Computed values

Task: estimate the HSE06//r2SCAN+rVV10 result for an initially uncovered monoclinic-phase HfO2 (-111) facet following adsorption of 5.3 HBr per square nanometre (periodic surface cell, 1.31 nm² in area) (remark: a rebuilt layer, which a real surface needn't reach).
Answer: vacuum-level shift ΔE_vac from the unmodified surface, with the slab-interior potential as reference 1.37 eV